Relaxed structures from a DFT study of Ce on In's site in InAl7N8 (Cm)

They can include metastable forms and reference structures, such as a clean host or a free molecule. Learned potentials proposed many of the starting structures, and made any amorphous part.

A periodic cell (Al56CeIn7N64, charge +2, atomic moments summing to 0.8 μB), relaxed in r2SCAN with forces of up to 0.20 eV/Å left:
128
Lattice="-10.1702 -6.3149 -0.003 10.1702 -6.3149 0.003 0.0301 -6.3149 10.9582" pbc="T T T"
N -2.954 -9.473 0.007
N 1.933 -9.476 0.034
Al -0.001 -9.436 0.036
N -8.085 -6.316 0.031
Al -5.095 -6.315 0.043
N -3.15 -6.315 0.027
N 2.137 -6.315 0.006
Al 5.072 -6.315 0.033
N 7.105 -6.316 0.002
N -2.954 -3.157 0.007
Al 0 -3.195 0.036
N 1.934 -3.154 0.034
Al -2.565 -11.027 0.979
N -0.642 -10.955 1.026
Al 2.566 -11.034 0.985
N -0.654 -8.003 1.014
Al -7.604 -7.911 0.982
Al -2.535 -7.889 0.96
Al 2.569 -7.885 0.962
Al 7.605 -7.918 0.983
N -5.739 -7.779 1.015
N 4.455 -7.779 1.012
N -5.74 -4.851 1.015
N 4.455 -4.851 1.012
Al -2.535 -4.741 0.959
Al 2.569 -4.745 0.962
N -0.654 -4.628 1.014
N -0.64 -1.677 1.03
Al 0.008 -14.229 2.797
N -3.176 -11.074 2.765
Al 0.006 -11.03 2.794
N 1.909 -11.032 2.774
N -8.26 -7.913 2.772
Al -5.088 -7.874 2.761
N -3.175 -7.878 2.761
Al 0.003 -7.908 2.755
N 1.917 -7.912 2.761
Al 5.077 -7.875 2.767
N 6.995 -7.871 2.769
Al -5.089 -4.755 2.761
N -3.175 -4.752 2.761
Al 5.077 -4.754 2.766
Al 0.003 -4.722 2.755
N 1.917 -4.718 2.761
N -0.713 -9.468 3.511
N -5.794 -6.315 3.521
N 4.38 -6.315 3.526
N -0.714 -3.162 3.511
Al -2.495 -6.315 3.648
N -0.571 -6.315 3.647
Al -2.492 -12.629 3.663
N -0.569 -12.629 3.665
Al 2.494 -12.63 3.665
Al -7.569 -9.48 3.659
N -5.655 -9.473 3.661
Al -2.604 -9.471 3.652
Al 2.6 -9.464 3.662
N 4.515 -9.472 3.664
Al 7.566 -9.473 3.656
Al 2.495 -6.315 3.65
In -5.059 -12.63 5.476
N -2.949 -12.63 5.488
Al -0.008 -12.63 5.526
N 1.938 -12.63 5.512
N -8.038 -9.477 5.489
Al -5.097 -9.479 5.511
N -3.147 -9.479 5.498
In 0.026 -9.496 5.454
N 2.131 -9.468 5.492
Al 5.072 -9.466 5.514
N 7.023 -9.465 5.501
In -10.143 -9.449 5.45
In -5.071 -6.316 5.475
N -2.958 -6.315 5.479
Al -0.005 -6.315 5.481
N 1.94 -6.315 5.502
Al -2.525 -14.207 6.434
Al 2.562 -14.21 6.436
Al -7.601 -11.056 6.423
Al -2.524 -11.052 6.434
Al 2.562 -11.05 6.436
Al 7.628 -11.043 6.41
Al -2.542 -7.902 6.407
Al 2.569 -7.889 6.426
N -0.656 -7.791 6.443
N -0.656 -4.838 6.443
N -0.643 -14.098 6.501
N -0.643 -11.161 6.501
N -5.73 -10.944 6.497
N 4.435 -10.934 6.486
N -5.735 -8.011 6.484
N 4.44 -8.001 6.5
Al 0.025 -17.305 8.135
Al 0.025 -7.953 8.135
N -3.158 -14.226 8.246
Al 0.016 -14.182 8.236
Al 0.016 -11.076 8.237
Al -5.069 -11.034 8.232
N -3.157 -11.033 8.246
Al 5.072 -11.017 8.223
N 6.986 -11.011 8.22
Al -5.098 -7.928 8.22
N -3.184 -7.933 8.217
Al 5.1 -7.91 8.235
N 1.929 -14.194 8.251
N -8.258 -11.077 8.252
N 1.928 -11.066 8.251
N 1.912 -7.868 8.255
N -0.785 -6.313 8.749
N -0.688 -12.63 9.008
N -5.78 -9.482 9.004
N 4.389 -9.463 9.006
Al -2.484 -15.785 9.128
N -0.552 -15.808 9.149
Al 2.51 -15.785 9.139
Al -7.529 -12.63 9.113
Al -2.578 -12.63 9.133
Al 2.622 -12.63 9.133
N 4.558 -12.63 9.142
Al 7.459 -12.629 9.052
Al -2.484 -9.474 9.128
Al 2.51 -9.475 9.139
N -0.552 -9.45 9.149
N -5.639 -12.629 9.152
Ce -0.066 -6.318 10.761
In -5.043 -15.779 10.952
In 0.058 -12.631 10.956
In -5.043 -9.481 10.953

A periodic cell (Al28CeIn3N32, charge +2, net moment 1 μB), relaxed in HSE06 with forces of up to 0.13 eV/Å left:
64
Lattice="-5.0701 6.3149 5.4776 5.0701 6.3149 -5.4776 -5.1002 6.3149 -5.4806" pbc="T T T"
Al -0.019 11.028 -8.162
N -0.74 9.474 -7.43
Al -2.622 9.477 -7.288
Al -2.516 12.63 -7.292
N -0.593 12.63 -7.3
Al -2.622 15.783 -7.288
N 2.008 6.315 -5.457
In 0.006 9.457 -5.499
N 2.11 9.475 -5.457
In -5.084 12.63 -5.477
N -2.981 12.63 -5.464
Al -0.028 12.63 -5.454
N -3.002 6.315 -5.448
Al -0.023 6.315 -5.42
Al -5.105 9.514 -5.434
N -3.169 9.463 -5.441
Al -5.105 15.745 -5.434
N -3.169 15.796 -5.441
N -0.647 7.788 -4.456
Al -2.523 7.911 -4.493
Al 2.512 7.922 -4.489
N -5.736 7.987 -4.463
N -5.76 10.949 -4.461
Al -2.56 11.05 -4.529
N -0.674 11.155 -4.489
Al -2.56 14.209 -4.529
N -5.76 14.311 -4.461
N -5.736 17.272 -4.463
Al 0.019 10.971 -2.803
N -3.18 4.716 -2.701
Al -0.014 4.766 -2.706
N 1.899 4.752 -2.698
Al -5.089 7.916 -2.684
N -3.18 7.914 -2.701
Al -0.014 7.864 -2.706
N 1.899 7.878 -2.698
Al -5.115 11.019 -2.726
N -3.206 11.016 -2.722
Al -5.115 14.24 -2.726
N -3.206 14.244 -2.722
N -0.807 12.63 -2.209
N -5.81 9.471 -1.953
N -0.717 6.315 -1.942
Al -2.754 12.63 -1.88
N -0.577 3.143 -1.8
Al -2.505 3.156 -1.815
Al -2.603 6.315 -1.812
Al -2.505 9.474 -1.815
N -0.577 9.487 -1.8
Al -7.54 12.63 -1.835
N -5.635 12.63 -1.798
Ce -0.063 12.63 -0.133
N -3.157 6.315 0.035
In -5.064 9.488 -0.021
N -2.96 9.47 0.021
Al -2.532 4.746 0.953
N -5.744 7.79 0.989
Al -2.532 7.884 0.953
Al -7.593 11.034 0.984
Al -2.558 11.023 0.989
N -5.717 11.156 1.022
Al -5.051 7.974 2.674
N -3.169 4.762 2.786
N -3.169 7.868 2.786

A periodic cell (Al28CeIn3N32, charge +1), relaxed in HSE06:
64
Lattice="-5.0701 6.3149 5.4776 5.0701 6.3149 -5.4776 -5.1002 6.3149 -5.4806" pbc="T T T"
Al -0.033 11.008 -8.168
N -0.743 9.454 -7.427
Al -2.63 9.462 -7.297
Al -2.518 12.63 -7.303
N -0.595 12.63 -7.315
Al -2.63 15.797 -7.297
N -2.935 6.315 -5.467
In 0.004 9.467 -5.495
N 2.104 9.483 -5.47
In -5.083 12.63 -5.489
N -2.981 12.63 -5.474
Al -0.039 12.63 -5.457
Al -0.02 6.315 -5.432
N 1.992 6.315 -5.449
Al -5.122 9.516 -5.437
N -3.174 9.461 -5.446
Al -5.122 15.743 -5.437
N -3.174 15.799 -5.446
N -0.635 7.79 -4.459
Al -2.506 7.908 -4.507
Al 2.505 7.93 -4.496
N -5.761 10.962 -4.464
Al -2.55 11.051 -4.533
N -0.672 11.151 -4.501
Al -2.55 14.208 -4.533
N -5.761 14.297 -4.464
N -5.771 8.045 -4.442
N -5.771 17.215 -4.442
Al -0.023 11.048 -2.777
N -3.187 4.717 -2.715
N 1.895 4.748 -2.696
Al -0.015 4.755 -2.709
Al -5.103 7.937 -2.69
N -3.187 7.913 -2.715
Al -0.015 7.875 -2.709
N 1.895 7.882 -2.696
Al -5.102 11.032 -2.728
N -3.193 11.022 -2.725
Al -5.102 14.227 -2.728
N -3.193 14.237 -2.725
N -0.721 6.315 -1.954
N -0.756 12.63 -2.035
N -5.813 9.491 -1.949
Al -2.653 12.63 -1.871
N -0.58 3.143 -1.81
Al -2.503 3.154 -1.823
Al -2.611 6.315 -1.823
Al -2.503 9.476 -1.823
N -0.58 9.487 -1.809
Al -7.541 12.63 -1.841
N -5.633 12.63 -1.811
N -3.162 6.315 0.024
In -5.066 9.477 -0.017
N -2.966 9.462 0.008
Ce -0.029 12.63 -0.031
Al -2.539 4.747 0.952
N -5.742 7.794 0.977
Al -2.539 7.882 0.952
Al -7.576 11.037 0.971
Al -2.566 11.015 0.982
N -5.705 11.154 1.019
Al -5.093 7.896 2.7
N -3.18 4.766 2.772
N -3.18 7.864 2.772

A periodic cell (Al28CeIn3N32, net moment 1 μB), relaxed in HSE06:
64
Lattice="-5.0701 6.3149 5.4776 5.0701 6.3149 -5.4776 -5.1002 6.3149 -5.4806" pbc="T T T"
Al -0.046 10.998 -8.179
N -0.746 9.442 -7.416
Al -2.632 9.457 -7.295
Al -2.513 12.63 -7.302
N -0.592 12.63 -7.313
Al -2.632 15.801 -7.296
N -2.81 6.317 -5.473
In 0.01 9.463 -5.495
N 2.101 9.486 -5.477
In -5.078 12.627 -5.493
N -2.977 12.63 -5.471
Al -0.042 12.63 -5.458
Al -0.047 6.315 -5.43
N 1.957 6.314 -5.449
Al -5.133 9.499 -5.426
N -3.174 9.459 -5.444
Al -5.135 15.755 -5.421
N -3.176 15.801 -5.445
Al -2.49 7.899 -4.512
Al 2.511 7.925 -4.498
N -5.761 10.971 -4.471
Al -2.548 11.047 -4.532
N -0.672 11.144 -4.516
Al -2.547 14.213 -4.531
N -5.763 14.284 -4.47
N -0.618 7.803 -4.441
N -5.806 8.099 -4.406
N -5.804 17.161 -4.407
Al -0.038 11.069 -2.778
N -3.19 4.72 -2.719
N 1.893 4.748 -2.685
Al -0.012 4.75 -2.699
Al -5.115 7.947 -2.702
N -3.188 7.913 -2.717
Al -0.011 7.881 -2.698
N 1.892 7.881 -2.686
Al -5.102 11.031 -2.734
N -3.199 11.015 -2.729
Al -5.103 14.227 -2.734
N -3.2 14.246 -2.73
N -0.795 12.629 -2.105
N -0.726 6.316 -1.954
N -5.816 9.502 -1.936
Al -2.646 12.63 -1.87
N -0.583 3.145 -1.809
Al -2.504 3.157 -1.827
Al -2.618 6.316 -1.826
Al -2.503 9.475 -1.825
N -0.58 9.489 -1.807
Al -7.528 12.629 -1.837
N -5.618 12.629 -1.831
N -3.164 6.314 0.023
In -5.059 9.481 -0.016
N -2.968 9.457 0.003
Al -2.538 4.744 0.951
N -5.741 7.8 0.965
Al -2.539 7.884 0.953
Al -7.562 11.048 0.964
Al -2.559 11.019 0.981
N -5.69 11.142 1.036
Al -5.107 7.878 2.706
N -3.182 4.766 2.767
N -3.181 7.863 2.768
Ce -5.065 6.316 5.448

A periodic cell (Al28CeIn3N32, charge -1, net moment 2 μB), relaxed in HSE06:
64
Lattice="-5.0701 6.3149 5.4776 5.0701 6.3149 -5.4776 -5.1002 6.3149 -5.4806" pbc="T T T"
Al -0.053 11.018 -8.178
N -0.74 9.448 -7.412
Al -2.627 9.464 -7.296
Al -2.516 12.63 -7.293
N -0.597 12.63 -7.273
Al -2.627 15.795 -7.296
N 1.919 6.315 -5.452
In 0.003 9.472 -5.486
N 2.094 9.48 -5.481
In -5.076 12.629 -5.493
N -2.972 12.63 -5.463
Al -0.084 6.315 -5.448
Al -5.123 9.447 -5.441
N -3.153 9.481 -5.444
Al -0.031 12.63 -5.43
Al -5.123 15.811 -5.44
N -3.154 15.779 -5.444
Al -2.502 7.901 -4.526
Al 2.503 7.911 -4.499
N -5.748 10.949 -4.49
Al -2.536 11.053 -4.522
N -0.657 11.147 -4.485
Al -2.536 14.206 -4.522
N -5.748 14.31 -4.489
N -0.625 7.803 -4.446
N -5.832 8.081 -4.384
N -5.832 17.178 -4.385
N -3.196 4.72 -2.722
Al -0.02 4.76 -2.703
N 1.883 4.754 -2.682
Al -5.123 7.927 -2.7
N -3.196 7.91 -2.722
Al -0.02 7.87 -2.703
N 1.883 7.876 -2.682
Al -5.104 11.021 -2.748
N -3.202 11.014 -2.727
Al -0.029 11.059 -2.733
Al -5.104 14.238 -2.747
N -3.202 14.245 -2.727
N -0.806 12.63 -2.1
N -0.735 6.315 -1.951
N -5.81 9.497 -1.934
Al -7.529 12.63 -1.851
N -5.618 12.63 -1.861
Al -2.65 12.63 -1.857
Al -2.506 3.161 -1.83
N -0.594 3.175 -1.82
Al -2.621 6.315 -1.832
Al -2.506 9.469 -1.83
N -0.593 9.456 -1.82
N -3.15 6.315 0.022
In -5.066 9.473 -0.009
N -2.976 9.465 -0.003
N -7.842 12.63 -0.009
Al -2.526 4.733 0.944
Al -2.526 7.896 0.944
N -5.727 7.797 0.993
Al -7.572 11.043 0.952
Al -2.567 11.033 0.978
N -5.695 11.142 1.032
Al -5.099 7.886 2.746
N -3.164 4.758 2.754
N -3.164 7.872 2.754
Ce -5.033 6.315 5.429

A periodic cell (Al28CeIn3N32, charge -3, net moment 2 μB), relaxed in HSE06 with forces of up to 0.10 eV/Å left:
64
Lattice="-5.0701 6.3149 5.4776 5.0701 6.3149 -5.4776 -5.1002 6.3149 -5.4806" pbc="T T T"
Al -0.019 10.999 -8.154
Al -2.439 12.63 -7.55
N -0.746 9.435 -7.376
Al 2.551 9.422 -7.266
Al -2.636 9.456 -7.293
Al -2.636 15.804 -7.293
N -0.511 12.63 -7.246
N -2.91 12.63 -5.55
Al -0.13 6.315 -5.468
Ce 4.762 6.315 -5.477
In 0.037 9.41 -5.454
N -3.15 9.486 -5.453
In -5.005 12.63 -5.532
N -3.15 15.774 -5.453
N -2.98 6.315 -5.45
N 2.118 9.426 -5.432
Al -5.096 9.518 -5.445
Al -0.026 12.63 -5.419
Al -5.096 15.742 -5.445
Al -2.519 11.06 -4.567
Al -2.519 14.2 -4.567
Al -2.608 7.889 -4.509
N -5.756 11.008 -4.506
N -0.642 11.122 -4.498
N -5.756 14.252 -4.506
Al 2.602 7.727 -4.409
N -0.729 7.782 -4.442
N -5.696 8.239 -4.346
N -5.696 17.021 -4.346
Al -5.144 11.033 -2.753
N -3.238 11.015 -2.782
Al -5.144 14.227 -2.753
N -3.238 14.246 -2.782
N -3.174 4.697 -2.659
Al -0.072 4.742 -2.712
N 1.798 4.677 -2.651
Al -5.089 7.947 -2.677
N -3.174 7.933 -2.659
Al -0.072 7.889 -2.712
N 1.798 7.953 -2.651
Al -0.035 11.064 -2.732
N -0.847 12.63 -2.176
N -0.749 6.315 -1.95
N -5.816 9.511 -1.899
N -5.736 12.63 -1.861
Al -2.697 12.63 -1.905
N -0.619 3.149 -1.811
Al -2.633 6.315 -1.796
Al -2.519 9.524 -1.788
N -0.619 9.482 -1.811
Al -7.639 12.63 -1.805
N -3.32 12.63 -0.126
In -5.033 9.536 0.023
N -2.952 9.52 0.045
N -3.152 6.315 0.053
Al -2.527 4.715 0.948
Al -2.527 7.916 0.948
N -5.712 7.823 0.98
Al -7.678 11.056 0.969
N -5.799 11.163 1.036
Al -2.468 11.218 1.068
Al -5.105 7.882 2.746
N -3.181 4.758 2.755
N -3.181 7.873 2.755

A periodic cell (Al28CeIn3N32, charge -2, net moment 1 μB), relaxed in HSE06 with forces of up to 0.26 eV/Å left:
64
Lattice="-5.0701 6.3149 5.4776 5.0701 6.3149 -5.4776 -5.1002 6.3149 -5.4806" pbc="T T T"
Al -0.071 11.037 -8.175
N -0.729 9.466 -7.396
Al -2.616 9.469 -7.291
Al -2.52 12.639 -7.273
Al -2.617 15.808 -7.289
N -0.605 12.639 -7.237
Ce -5.096 6.336 -5.478
N -2.772 6.323 -5.486
Al -0.095 6.324 -5.468
In -0.014 9.504 -5.457
N 2.073 9.489 -5.494
In -5.071 12.638 -5.492
N 1.907 6.323 -5.44
N -3.099 9.514 -5.431
N -2.966 12.638 -5.444
N -3.1 15.763 -5.429
N -0.627 7.803 -4.46
Al -2.507 7.913 -4.539
Al 2.479 7.932 -4.491
N -5.723 10.933 -4.523
Al -2.512 11.072 -4.492
Al -2.512 14.205 -4.491
N -5.722 14.343 -4.522
N -0.633 11.166 -4.417
N -5.88 8.125 -4.346
N -5.877 17.155 -4.349
Al -5.118 11.017 -2.764
Al -5.118 14.259 -2.763
N -3.222 4.739 -2.74
Al -0.038 4.78 -2.713
N 1.867 4.767 -2.666
Al -5.141 7.927 -2.698
N -3.221 7.906 -2.738
Al -0.039 7.866 -2.714
N 1.866 7.88 -2.666
N -3.223 11.022 -2.72
N -3.222 14.255 -2.719
Al -0.001 11.063 -2.615
N -0.852 12.638 -2.061
N -0.745 6.323 -1.951
N -0.65 3.241 -1.859
N -0.651 9.406 -1.861
N -5.8 9.496 -1.917
Al -7.548 12.639 -1.854
N -5.628 12.638 -1.88
Al -2.532 3.181 -1.843
Al -2.634 6.323 -1.84
Al -2.533 9.467 -1.844
Al -2.673 12.638 -1.848
Al 0.006 3.078 -0.017
N -3.137 6.324 0.016
In -5.084 9.458 0.021
N -2.997 9.474 -0.017
Al 0.006 9.567 -0.019
Al -5.088 6.324 0.1
Al -2.499 4.729 0.924
Al -2.499 7.919 0.923
Al -7.573 11.048 0.939
Al -2.59 11.03 0.987
N -5.694 11.159 1.018
N -5.702 7.796 1.062
N -3.117 4.756 2.723
N -3.117 7.892 2.722
Al -5.07 7.898 2.865

A periodic cell (Al28CeIn3N32, charge +2, net moment 1 μB), relaxed in DD-RSH-CAM with forces of up to 0.23 eV/Å left:
64
Lattice="-5.0701 6.3149 5.4776 5.0701 6.3149 -5.4776 -5.1002 6.3149 -5.4806" pbc="T T T"
Al -0.02 11.031 -8.17
N -0.736 9.481 -7.434
Al -2.615 9.48 -7.291
Al -2.515 12.63 -7.293
N -0.592 12.63 -7.297
Al -2.615 15.779 -7.291
N -3.008 6.315 -5.46
N 1.997 6.315 -5.461
In 0 9.46 -5.498
N 2.106 9.472 -5.457
In -5.085 12.63 -5.475
N -2.979 12.63 -5.466
Al -0.038 6.315 -5.422
Al -5.105 9.511 -5.43
N -3.165 9.465 -5.444
Al -0.028 12.63 -5.446
Al -5.105 15.748 -5.43
N -3.165 15.794 -5.444
N -0.651 7.788 -4.454
Al -2.523 7.908 -4.496
Al 2.508 7.922 -4.49
N -5.741 7.983 -4.474
N -5.759 10.946 -4.463
Al -2.557 11.054 -4.527
N -0.673 11.157 -4.479
Al -2.557 14.205 -4.527
N -5.759 14.314 -4.463
N -5.741 17.276 -4.474
Al 0.026 10.967 -2.799
N -3.181 4.717 -2.703
Al -0.018 4.768 -2.707
N 1.895 4.752 -2.699
Al -5.09 7.914 -2.693
N -3.181 7.913 -2.703
Al -0.018 7.862 -2.707
N 1.895 7.877 -2.699
Al -5.115 11.013 -2.73
N -3.206 11.016 -2.721
Al -5.115 14.246 -2.73
N -3.206 14.243 -2.721
N -0.796 12.63 -2.186
N -5.806 9.464 -1.956
N -0.718 6.315 -1.943
Al -2.76 12.63 -1.878
N -0.576 3.143 -1.799
Al -2.505 3.157 -1.813
Al -2.604 6.315 -1.813
Al -2.505 9.473 -1.813
N -0.576 9.487 -1.799
Al -7.533 12.63 -1.837
N -5.629 12.63 -1.808
Ce -0.057 12.63 -0.104
N -3.155 6.315 0.039
In -5.07 9.484 -0.02
N -2.964 9.472 0.02
Al -2.529 4.741 0.951
N -5.743 7.788 0.999
Al -2.529 7.889 0.951
Al -7.593 11.036 0.982
Al -2.562 11.023 0.988
N -5.721 11.157 1.023
Al -5.044 7.977 2.678
N -3.166 4.759 2.785
N -3.166 7.871 2.785

A periodic cell (Al28CeIn3N32, charge +1), relaxed in DD-RSH-CAM:
64
Lattice="-5.0701 6.3149 5.4776 5.0701 6.3149 -5.4776 -5.1002 6.3149 -5.4806" pbc="T T T"
Al -0.034 11.005 -8.167
N -0.742 9.453 -7.429
Al -2.629 9.462 -7.299
Al -2.519 12.63 -7.303
N -0.596 12.63 -7.316
Al -2.629 15.797 -7.299
N -2.939 6.315 -5.467
In 0.001 9.469 -5.493
N 2.104 9.483 -5.47
In -5.086 12.63 -5.489
N -2.98 12.63 -5.475
Al -0.039 12.63 -5.455
Al -0.022 6.315 -5.431
N 1.992 6.315 -5.447
Al -5.122 9.519 -5.437
N -3.172 9.462 -5.447
Al -5.122 15.74 -5.437
N -3.172 15.797 -5.447
N -0.637 7.789 -4.459
Al -2.504 7.908 -4.507
Al 2.505 7.932 -4.497
N -5.761 10.96 -4.463
Al -2.548 11.054 -4.533
N -0.672 11.155 -4.497
Al -2.549 14.205 -4.533
N -5.761 14.299 -4.463
N -5.77 8.046 -4.443
N -5.77 17.213 -4.443
Al -0.023 11.05 -2.776
N -3.188 4.717 -2.716
N 1.895 4.747 -2.698
Al -0.015 4.756 -2.712
Al -5.104 7.939 -2.69
N -3.188 7.913 -2.716
Al -0.015 7.874 -2.712
N 1.895 7.883 -2.698
Al -5.103 11.033 -2.729
N -3.193 11.025 -2.725
Al -5.103 14.226 -2.729
N -3.193 14.234 -2.725
N -0.721 6.315 -1.957
N -5.812 9.492 -1.951
N -0.75 12.63 -2.025
Al -2.649 12.63 -1.869
N -0.581 3.145 -1.811
Al -2.503 3.153 -1.823
Al -2.609 6.315 -1.825
Al -2.503 9.476 -1.823
N -0.581 9.485 -1.811
Al -7.544 12.63 -1.843
N -5.638 12.63 -1.811
N -3.16 6.315 0.023
In -5.069 9.476 -0.015
N -2.967 9.462 0.007
Ce -0.027 12.63 -0.021
Al -2.537 4.746 0.951
N -5.742 7.79 0.98
Al -2.537 7.884 0.951
Al -7.574 11.036 0.971
Al -2.566 11.012 0.981
N -5.707 11.156 1.019
Al -5.093 7.895 2.702
N -3.179 4.764 2.77
N -3.179 7.865 2.77

A periodic cell (Al28CeIn3N32, net moment 1 μB), relaxed in DD-RSH-CAM:
64
Lattice="-5.0701 6.3149 5.4776 5.0701 6.3149 -5.4776 -5.1002 6.3149 -5.4806" pbc="T T T"
Al -0.049 10.998 -8.181
N -0.745 9.443 -7.417
Al -2.631 9.459 -7.296
Al -2.514 12.63 -7.3
N -0.594 12.63 -7.31
Al -2.631 15.801 -7.296
N -2.804 6.315 -5.467
N 1.959 6.315 -5.45
In 0.009 9.465 -5.494
N 2.102 9.487 -5.474
In -5.083 12.63 -5.492
N -2.979 12.63 -5.471
Al -0.043 12.63 -5.456
Al -0.048 6.315 -5.429
Al -5.135 9.499 -5.423
N -3.172 9.459 -5.444
Al -5.135 15.76 -5.423
N -3.172 15.8 -5.444
Al -2.484 7.899 -4.511
Al 2.515 7.927 -4.496
N -5.763 10.97 -4.47
Al -2.547 11.049 -4.532
N -0.672 11.146 -4.513
Al -2.547 14.21 -4.532
N -5.763 14.29 -4.47
N -0.616 7.802 -4.441
N -5.805 8.099 -4.407
N -5.805 17.16 -4.407
Al -0.041 11.068 -2.776
N -3.191 4.719 -2.719
N 1.893 4.748 -2.686
Al -0.011 4.751 -2.7
Al -5.119 7.947 -2.704
N -3.19 7.91 -2.719
Al -0.011 7.879 -2.7
N 1.893 7.882 -2.686
Al -5.104 11.03 -2.736
N -3.201 11.014 -2.731
Al -5.104 14.23 -2.736
N -3.201 14.246 -2.731
N -0.8 12.63 -2.111
N -0.725 6.315 -1.956
N -5.816 9.502 -1.94
Al -2.649 12.63 -1.874
N -0.583 3.146 -1.81
Al -2.505 3.157 -1.825
Al -2.616 6.315 -1.827
Al -2.505 9.473 -1.825
N -0.583 9.484 -1.81
Al -7.525 12.63 -1.834
N -5.618 12.63 -1.833
N -3.162 6.315 0.024
In -5.061 9.479 -0.017
N -2.969 9.458 0.003
Al -2.538 4.744 0.954
N -5.742 7.799 0.965
Al -2.538 7.886 0.954
Al -7.554 11.046 0.967
Al -2.555 11.017 0.982
N -5.686 11.143 1.037
Al -5.111 7.877 2.702
N -3.184 4.767 2.771
N -3.184 7.863 2.771
Ce -5.061 6.315 5.444

A periodic cell (Al28CeIn3N32, charge -1), relaxed in DD-RSH-CAM:
64
Lattice="-5.0701 6.3149 5.4776 5.0701 6.3149 -5.4776 -5.1002 6.3149 -5.4806" pbc="T T T"
Al -0.053 10.993 -8.176
N -0.751 9.438 -7.413
Al -2.636 9.458 -7.297
Al -2.514 12.63 -7.302
N -0.594 12.629 -7.312
Al -2.634 15.801 -7.298
N -2.8 6.32 -5.474
N 1.962 6.314 -5.451
In 0.014 9.467 -5.49
N 2.113 9.488 -5.48
In -5.075 12.629 -5.499
N -2.962 12.63 -5.472
Al -0.047 12.63 -5.459
Al -0.049 6.316 -5.429
Al -5.138 9.506 -5.426
N -3.173 9.459 -5.446
Al -5.138 15.751 -5.424
N -3.174 15.804 -5.446
Al -2.484 7.901 -4.51
Al 2.519 7.927 -4.501
N -5.763 10.972 -4.465
Al -2.545 11.049 -4.533
N -0.67 11.151 -4.505
Al -2.547 14.212 -4.534
N -5.763 14.285 -4.464
N -0.617 7.801 -4.439
N -5.8 8.1 -4.405
N -5.809 17.151 -4.401
Al -0.037 11.068 -2.77
N -3.196 4.72 -2.721
N 1.89 4.748 -2.689
Al -0.015 4.751 -2.698
Al -5.119 7.948 -2.701
N -3.193 7.913 -2.719
Al -0.013 7.879 -2.697
N 1.894 7.882 -2.691
Al -5.104 11.033 -2.734
N -3.201 11.016 -2.732
Al -5.105 14.226 -2.733
N -3.201 14.245 -2.732
N -0.793 12.63 -2.099
N -0.736 6.315 -1.961
N -5.82 9.505 -1.939
Al -2.644 12.63 -1.87
N -0.587 3.145 -1.809
Al -2.507 3.158 -1.829
Al -2.622 6.316 -1.829
Al -2.505 9.473 -1.828
N -0.585 9.485 -1.807
Al -7.527 12.631 -1.838
N -5.621 12.629 -1.829
N -3.164 6.315 0.022
In -5.059 9.477 -0.015
N -2.961 9.456 -0.003
Al -2.535 4.744 0.951
N -5.742 7.794 0.971
Al -2.537 7.885 0.952
Al -7.556 11.049 0.966
Al -2.558 11.015 0.98
N -5.689 11.146 1.036
Al -5.111 7.878 2.706
N -3.18 4.768 2.765
N -3.183 7.862 2.766
Ce -5.058 6.309 5.455

A periodic cell (Al28CeIn3N32, charge -3, net moment 2 μB), relaxed in DD-RSH-CAM with forces of up to 0.14 eV/Å left:
64
Lattice="-5.0701 6.3149 5.4776 5.0701 6.3149 -5.4776 -5.1002 6.3149 -5.4806" pbc="T T T"
Al -0.026 10.989 -8.162
Al -2.437 12.635 -7.561
N -0.751 9.429 -7.378
Al 2.558 9.412 -7.262
Al -2.641 9.454 -7.293
N -0.508 12.631 -7.256
Al -2.64 15.807 -7.293
N -2.961 6.329 -5.452
Al -0.128 6.306 -5.466
Ce 4.755 6.325 -5.471
In 0.04 9.409 -5.459
N -3.15 9.486 -5.453
In -5.005 12.633 -5.531
N -2.91 12.632 -5.548
N -3.158 15.779 -5.452
N 2.122 9.433 -5.433
Al -5.096 9.534 -5.426
Al -0.03 12.63 -5.428
Al -5.104 15.74 -5.435
Al -2.518 11.064 -4.569
Al -2.522 14.202 -4.571
Al -2.589 7.892 -4.51
N -5.758 11.016 -4.498
N -0.644 11.122 -4.508
N -5.762 14.252 -4.503
Al 2.619 7.738 -4.421
N -0.712 7.781 -4.44
N -5.676 8.257 -4.327
N -5.727 17.012 -4.345
N -3.233 11.016 -2.78
Al -0.035 11.06 -2.752
Al -5.147 14.226 -2.755
N -3.241 14.244 -2.785
N -3.179 4.693 -2.663
Al -0.072 4.739 -2.706
N -3.17 7.927 -2.663
Al -0.066 7.889 -2.712
Al -5.083 7.962 -2.665
N 1.803 7.96 -2.659
Al -5.141 11.035 -2.748
N 1.796 4.676 -2.648
N -0.84 12.616 -2.184
N -0.748 6.315 -1.949
N -5.821 9.52 -1.89
N -5.736 12.632 -1.862
Al -2.694 12.638 -1.906
N -0.61 3.134 -1.803
Al -2.632 6.311 -1.798
Al -2.521 9.516 -1.791
N -0.621 9.489 -1.81
Al -7.635 12.633 -1.803
N -3.32 12.599 -0.13
In -5.035 9.54 0.029
N -2.952 9.511 0.042
N -3.155 6.316 0.052
Al -2.527 4.719 0.95
Al -2.53 7.913 0.948
N -5.718 7.821 0.973
Al -7.677 11.065 0.965
N -5.801 11.162 1.047
Al -2.478 11.205 1.08
Al -5.118 7.87 2.731
N -3.184 4.761 2.757
N -3.195 7.871 2.757
